When Al on Hf's site next to Y on Zr's site in HfZrO4 in Pc (polar orthorhombic phase, Hf and Zr in alternate (001) planes, charge -2, atom: Al with 6 O at 1.86 to 2.11 Å, part of the defect) is calculated with HSE06 ΔSCF on r2SCAN geometries (remark: such values missed their lab check, which had only other elements), the ΔEB(Al 2p) relative to Al_Hf (q = -1) is -0.20 eV.

We ran r2SCAN ΔSCF on N on O's site next to Si on Al's site in α-Al2O3 in R-3c (charge -2, atom: Al with 5 O at 1.77 to 2.13 Å and 1 N at 1.91 Å, 1.9 Å from the defect) (remark: such values missed their lab check, which had only other elements) and found that its binding-energy shift of the Al 2p photoemission peak from its position in the defect-free material is -1.39 eV, its initial-state component of the aluminum 2p XPS chemical shift, referenced to the defect-free host is -1.30 eV and its final-state term of the Al 2p CLS (referenced to the defect-free bulk) is -0.09 eV.

When the V(O)–H(i) complex in rhombohedral AlLaO3 (charge +1, atom: Al with 5 O at 1.83 to 1.88 Å, 2.0 Å from the defect) is calculated with HSE06 ΔSCF on r2SCAN geometries (remark: such values missed their lab check, which had only other elements; the H fills the vacancy), the binding-energy shift of the Al 2p photoemission peak from its position in the defect-free material is 0.19 eV.

When an Al atom (bonded to 5 O at 1.86 to 2.02 Å; 2.9 Å from the defect's centre; 4.3 Å into the amorphous Al2O3 from the interface at the C face (000-1) of 4H-SiC) at an O vacancy (charge +2; 5.3 Å into the amorphous Al2O3 from the interface at the C face (000-1) of 4H-SiC) in a stack of Al2O3 on 4H-SiC(0001) is calculated with r2SCAN ΔSCF on HSE06 geometries (remark: atoms' shifts narrowly missed their lab check; one small model of the interface; includes a wider rearrangement of the stack; the frozen core made Al's shifts 12% off in test molecules), the Al 2p core-level shift with respect to the mean binding energy in the interior of a-Al2O3 without the defect is 1.96 eV.